Calculated properties

Q: What does r2SCAN+rVV10 give for Ag2GeTe3 (space group Cc)?
A: The density is 6.46 g cm⁻³, the E_hull (compound itself excluded from the hull) is 4 meV atom⁻¹ and the cohesive energy of the solid is 3.05 eV per atom.

Task: estimate the DFT (r2SCAN) result for cubic Ni₄EuNd (space group #216).
Answer: density 9.33 g cm⁻³, E_hull (compound itself excluded from the hull) 17 meV atom⁻¹ and density of states at the Fermi energy 1.02 per eV per atom

Q: What does DFT (r2SCAN) give for PbZrO4 (space group Pc)?
A: The density is 7.96 g cm⁻³ and the cohesive energy of the solid is 5.63 eV per atom.

In experiments on MgSe (cubic), the density is 4.2 g/cm³. In experiments on MgSe (phase not stated), the cohesive energy is 662 kJ/mol (heats of formation).
Task: estimate the DFT (r2SCAN) result for MgSe (space group P42/mnm).
Answer: density 3.14 g cm⁻³, E_hull (compound itself excluded from the hull) 30 meV atom⁻¹ and cohesive energy of the solid 3.57 eV per atom

Task: estimate the DFT (r2SCAN) result for monoclinic Ta₈TiGd₇O₃₂ (space group #5).
Answer: density 8.57 g cm⁻³, E_hull (compound itself excluded from the hull) 19 meV atom⁻¹ and cohesive energy of the solid 7.35 eV per atom

Task: estimate the r2SCANh result for triclinic In₁₃CdHg₆Cu₁₄BS₃₅ (space group #1).
Answer: density 5.30 g cm⁻³

Task: estimate the DFT (r2SCAN) result for cubic Pt₃Pr₃Sb₄ (space group #220).
Answer: density 9.97 g cm⁻³, E_hull (compound itself excluded from the hull) 39 meV atom⁻¹ and density of states at the Fermi energy 0.70 per eV per atom

Q: What does DFT (r2SCAN) give for hexagonal AgCuPd₂ (space group #194)?
A: The density is 10.84 g cm⁻³, the E_hull (compound itself excluded from the hull) is 33 meV atom⁻¹, the cohesive energy of the solid is 3.80 eV per atom and the density of states at the Fermi energy is 0.48 per eV per atom.

Task: estimate the DFT (r2SCAN) result for KScTe2 (space group I41/amd).
Answer: density 4.35 g cm⁻³ and cohesive energy of the solid 3.64 eV per atom

Q: What does DFT (r2SCAN) give for trigonal Ir₁₃Co₅Mn₂ (space group #156)?
A: The density is 17.93 g cm⁻³, the E_hull (compound itself excluded from the hull) is 81 meV atom⁻¹, the cohesive energy of the solid is 6.17 eV per atom and the density of states at the Fermi energy is 0.97 per eV per atom.

Q: What does DFT (r2SCAN) give for chalcopyrite In₀.₅Ga₀.₅As?
A: The density is 5.45 g cm⁻³, the E_hull (compound itself excluded from the hull) is 9 meV atom⁻¹ and the cohesive energy of the solid is 3.15 eV per atom.

Task: estimate the r2SCAN+D4 result for trigonal Al₂GaSe₃ (space group #147).
Answer: density 3.97 g cm⁻³ and E_hull (compound itself excluded from the hull) 48 meV atom⁻¹

Task: estimate the DFT (r2SCAN) result for Zr5Si2SbO (space group Cmcm).
Answer: density 6.76 g cm⁻³, E_hull (compound itself excluded from the hull) 51 meV atom⁻¹, cohesive energy of the solid 6.13 eV per atom and density of states at the Fermi energy 0.45 per eV per atom

Task: estimate the DFT (r2SCAN) result for rhombohedral Zr₃KP₂S₂ (space group #166).
Answer: density 4.42 g cm⁻³, cohesive energy of the solid 5.48 eV per atom and density of states at the Fermi energy 0.412 per eV per atom

Task: estimate the DFT (r2SCAN) result for cubic Pt₃Rh₄Mg₄Ge₆ (space group #223).
Answer: density 9.52 g cm⁻³, E_hull (compound itself excluded from the hull) -31 meV atom⁻¹, cohesive energy of the solid 4.72 eV per atom and density of states at the Fermi energy 0.25 per eV per atom

Task: estimate the r2SCAN+rVV10 result for PdRuSi2Te2 (space group P21/c).
Answer: density 7.32 g cm⁻³, E_hull (compound itself excluded from the hull) 125 meV atom⁻¹ and cohesive energy of the solid 4.61 eV per atom

Q: What does DFT (r2SCAN) give for C15b Ni₄MgPr?
A: The density is 7.56 g cm⁻³, the E_hull (compound itself excluded from the hull) is -28 meV atom⁻¹ and the density of states at the Fermi energy is 0.56 per eV per atom.

Experimentally, ScVO4 (I41/amd) has a density of 3600 kg/m³.
Q: What does DFT (r2SCAN) give for orthorhombic ScVO₄ (scandium vanadate) (space group #63)?
A: The density is 3.40 g cm⁻³, the E_hull (compound itself excluded from the hull) is 13 meV atom⁻¹ and the cohesive energy of the solid is 6.47 eV per atom.

Task: estimate the DFT (r2SCAN) result for tetragonal TiCaGe (space group #129).
Answer: density 3.98 g cm⁻³, E_hull (compound itself excluded from the hull) 69 meV atom⁻¹, cohesive energy of the solid 4.18 eV per atom and density of states at the Fermi energy 0.60 per eV per atom

Task: estimate the DFT (r2SCAN) result for rhombohedral ZrLi₂TeO₆ (space group #146).
Answer: density 5.10 g cm⁻³, E_hull (compound itself excluded from the hull) -2 meV atom⁻¹ and cohesive energy of the solid 5.12 eV per atom

Q: What does r2SCAN+rVV10 give for Ba3NiScGeO4 (space group P4/nmm)?
A: The density is 5.87 g cm⁻³, the E_hull (compound itself excluded from the hull) is 12 meV atom⁻¹, the cohesive energy of the solid is 5.69 eV per atom and the density of states at the Fermi energy is 0.12 per eV per atom.

Q: What does DFT (r2SCAN) give for tetragonal Nb₈Ba₃O₁₁F₂ (space group #139)?
A: The density is 6.70 g cm⁻³, the E_hull (compound itself excluded from the hull) is 82 meV atom⁻¹, the cohesive energy of the solid is 6.47 eV per atom and the density of states at the Fermi energy is 0.23 per eV per atom.

Q: What does DFT (r2SCAN) give for monoclinic Hf₃Se₂S₄ (space group #12)?
A: The density is 6.14 g cm⁻³, the E_hull (compound itself excluded from the hull) is 1 meV atom⁻¹ and the cohesive energy of the solid is 5.74 eV per atom.

Task: estimate the DFT (r2SCAN) result for tetragonal GaMo₂Si₃ (space group #99).
Answer: density 6.92 g cm⁻³, E_hull (compound itself excluded from the hull) 69 meV atom⁻¹, cohesive energy of the solid 5.01 eV per atom and density of states at the Fermi energy 0.39 per eV per atom